Computed values

zinc blende AlN with Zn on 18.8% of the cation sites and compensating vacancies on 6.25% of the N sites, stress-free, one quasi-random Al39Zn9N45 cell by HSE06 on r2SCAN+rVV10 geometries (remark: not checked against measurements) → ΔE relative to wurtzite 89.4 meV per formula unit
interstitial Cu at the Σ5 (310)[001] symmetric tilt grain boundary in diamond-cubic Si, charge state q = +1, one solute per 0.94 nm² of boundary by DD-PBE0 (remark: not checked against measurements; no finite-size charge correction) → energy change on moving the solute from an interstitial site in bulk Si to the most stable segregation site -0.38 eV
P21/c monoclinic phase of ZrO₂ with Gd dopants on 3.12% of cation sites and Ta co-dopants on 3.12%, no applied stress, one SQS realization with cell contents Zr₃₀GdTaO₆₄ by r2SCAN+rVV10 → ρ 6.060 g cm⁻³, effective IR-active phonon frequency 345 cm^-1
gas-phase silylation RhCp(CO)2 + SiH4 → Rh(SiH3)(CO)2 + CpH by r2SCAN-D4//ωB97X-D3(BJ) (remark: not checked against measurements) → H(products) − H(reactants) at 298 K 135.3 kJ mol⁻¹